CH3NC(CH3)NCH2(ads) → CH2NC(CH3)NCH2(ads) + H(ads) on Ni-terminated δ-Ni2Si(100) (axes b < a < c) by optB88-vdW//rev-vdW-DF2 (remark: not checked against measurements) => reaction energy at infinite separation of the adsorbed species 0.68 eV